First-principles data

With DFT (LDA), we obtain for a sheet of W2ReS4Se2 (space group Cm) (1 layer) (remark: doubtful) a work function of 4.30 eV. Calculations on trigonal CoIr(10-11) (space group P-3m1) (film thickness 8.8 Å) with HISS yield a calculated band gap of 0.00 eV. With vdW-DF-C09, we obtain for a neutral S vacancy (site 1 of 3) in Ba2SiS4 (space group P21/m) (28-atom cell, from the pure elements) (remark: doubtful: it includes the strain energy of another functional's geometry) a defect formation energy of 3.33 eV. Calculations on tetragonal FeIrCaGe2(100) (space group I-4m2) (film thickness 6.1 Å) with hybrid DFT (HSE06) yield a calculated band gap of 0.00 eV. Calculations on NiPd3Au3In2 (space group Cm) with hybrid DFT (HSE06) yield a calculated band gap of 0.00 eV. With DFT (PBEsol), we obtain for Bi_Si in wurtz-stannite CdCu2SiSe4 (site fraction 1/4) a substitution energy of 1.53 eV. Calculations on O_F (7-fold site) in rhombohedral Ag6SrF8 (space group R-3) (site fraction 1/24) with r2SCAN+D3(BJ)-ATM yield a net spin moment of the cell of 1 μB and a largest spin moment on one atom of 0.318 μB. With hybrid DFT (HSE06), we obtain for Mg_Na in tetragonal ordered Na0.5Li0.5BaH3 (space group P4/mmm) (site fraction 1/4) a calculated widest gap near the Fermi level of 3.081 eV and a calculated gap between filled and empty levels of 0.000 eV. With DFT (PBEsol), we obtain for trigonal In4Sr2Ba3 (space group P-3m1) (remark: without LO-TO splitting) a top optical phonon of 114 cm-1. With r2SCAN+SOC, we obtain for tetragonal Au5La4Ca (space group P4/mmm) (remark: doubtful: it includes the strain energy of another functional's geometry) an energy of formation of -0.85 eV/atom. With hybrid DFT (HSE06), we obtain for V_In⁰ (next to 12 In) in cubic ordered In0.875Al0.125 (space group Fm-3m) (32-site supercell, μ_Al at the Al-rich limit) (remark: doubtful: it includes the strain energy of another functional's geometry) a defect formation energy of -0.06 eV. With DFT (PBEsol), we obtain for As_Sn (next to 1 Bi and 5 Sb) in orthorhombic BiSn5Sb4 (space group Fmmm) (site fraction 1/15) a density of states within about 0.4 eV of the Fermi level of 0.496 states/eV per atom. With r2SCAN+D3(BJ), we obtain for monoclinic Bi3SbAs4Se4 (space group Cm) an energy of formation of -0.14 eV/atom. Calculations on monoclinic Ru6Mo(100) (space group C2/m) (film thickness 8.4 Å) with DFT (r2SCAN) yield a mean distance to the nearest neighbour of 2.568 Å, a distance between the film's outermost nuclei of 7.480 Å and a shortest distance between two atoms of 2.538 Å. With MACE-MPA-0 (machine-learned potential), we obtain for the (10-10) surface of Mn5Ir (space group P-62m) (3.8 Å film) (remark: doubtful) a surface energy of 2.16 J/m2. Calculations on triclinic ordered WMo2TiSe7.5S0.5 (space group P1) with GFN1-xTB (tight binding) yield a density of states within about 0.4 eV of the Fermi level of 0.459 states/eV per atom.